Computed values

hybrid DFT (HSE06) gives H_O (one H on an O site) in amorphous In-Ga-Zn oxide with In:Ga:Zn = 1:4:1 (site-averaged (5 sites), 3 Ga around each site) (remark: a learned potential made the glass; not checked against measurements) a reaction energy per H atom for vacancy filling by H2 gas (negative if favourable), vacancy charge 0 empty and +1 filled, EF at the conduction band minimum of -0.15 eV and a reaction energy per H atom for vacancy filling by H2 gas (negative if favourable), vacancy charge +2 empty and +1 filled, EF at the conduction band minimum of -1.15 eV.